DFT results

compound  symmetry  measured  method  result
GeS  Fddd  GeS (Pnma): refractive index = 3.48 (at 589 nm)  r2SCAN shifted to the HSE06 gap  real part of the refractive index for E ∥ a at 589 nm 3.81; b-axis refractive index at 589 nm 3.84; refractive index n in the crystallographic c direction at λ = 589 nm 6.04
TcZn₂CaN₄  Pmn2₁, no. 31  -  r2SCAN shifted to the HSE06 gap  real part of the refractive index for E ∥ a at 589 nm 1.84; b-axis refractive index at 589 nm 2.68; refractive index n in the crystallographic c direction at λ = 589 nm 2.09
Mg₂CuLaSe₄  Cmcm, no. 63  -  r2SCAN shifted to the HSE06 gap  real part of the refractive index for E ∥ a at 589 nm 2.98; b-axis refractive index at 589 nm 2.96; refractive index n in the crystallographic c direction at λ = 589 nm 2.84
Sr2NF  R-3m  -  r2SCAN shifted to the HSE06 gap  n(E ⊥ c) at 589 nm 2.20; refractive index n in the crystallographic c direction at λ = 589 nm 2.19
Ni₂TeO₃Cl₂  P2₁/m, no. 11  -  r2SCAN+U+rVV10 shifted to the HSE06 gap  refractive index at 9° from [001] at a wavelength of 589 nm 2.01; b-axis refractive index at 589 nm 2.03; n(589 nm) nearly ⊥ bc 2.18
HfBiCa₂O₆  R3, no. 146  -  r2SCAN shifted to the HSE06 gap  n(E ⊥ c) at 589 nm 2.03; refractive index n in the crystallographic c direction at λ = 589 nm 1.91
LiLa2CrO6  P-1  -  r2SCAN+U shifted to the HSE06 gap  real part of the refractive index at 589 nm with the electric field 43° off the a axis 1.97; n (λ = 589 nm, E nearly ⊥ ab) 2.08; refractive index at 589 nm for light polarized at 45° to b 2.17
V₂ZrMnO₆  P1, no. 1  -  r2SCAN+U shifted to the HSE06 gap  refractive index at 54° from [001] at a wavelength of 589 nm 2.26; real part of the refractive index at 589 nm with the electric field 8° off the a axis 2.36; refractive index at 589 nm for light polarized at 45° to b 2.51
Ga₄CaBaO₈  P-31m, no. 162  -  r2SCAN shifted to the HSE06 gap  n(E ⊥ c) at 589 nm 1.82; refractive index n in the crystallographic c direction at λ = 589 nm 1.80
FeNaCl₅  C2/c, no. 15  -  r2SCAN+U+rVV10 shifted to the HSE06 gap  n(589 nm) nearly ⊥ bc 1.49; b-axis refractive index at 589 nm 2.01; refractive index at 3° from [001] at a wavelength of 589 nm 2.18
Na₆AsF₁₂  P-1, no. 2  -  r2SCAN shifted to the HSE06 gap  refractive index at 43° from [001] at a wavelength of 589 nm 1.34; refractive index at 589 nm for light polarized at 44° to b 1.36; real part of the refractive index at 589 nm with the electric field 46° off the a axis 2.00
Tl₄S₃  P2₁/c, no. 14  -  r2SCAN+rVV10 shifted to the HSE06 gap  b-axis refractive index at 589 nm 3.74; real part of the refractive index at 589 nm with the electric field 48° off the a axis 3.65; refractive index at 34° from [001] at a wavelength of 589 nm 3.98
Na2ZnCl2F2  C2/m  -  r2SCAN shifted to the HSE06 gap  real part of the refractive index at 589 nm with the electric field 57° off the a axis 1.57; refractive index at 26° from [001] at a wavelength of 589 nm 1.63; b-axis refractive index at 589 nm 1.65
CuKRbCl₄  P2₁/m, no. 11  -  r2SCAN+rVV10 shifted to the HSE06 gap  refractive index at 51° from [001] at a wavelength of 589 nm 1.73; real part of the refractive index at 589 nm with the electric field 31° off the a axis 1.74; b-axis refractive index at 589 nm 2.03
SnB₂F₈  C2/m, no. 12  -  r2SCAN+rVV10 shifted to the HSE06 gap  refractive index at 47° from [001] at a wavelength of 589 nm 1.56; b-axis refractive index at 589 nm 1.57; real part of the refractive index at 589 nm with the electric field 24° off the a axis 1.59
RbFePaO5  C2/c  -  r2SCAN+U shifted to the HSE06 gap  refractive index at 7° from [001] at a wavelength of 589 nm 2.03; b-axis refractive index at 589 nm 2.79; n(589 nm) nearly ⊥ bc 2.82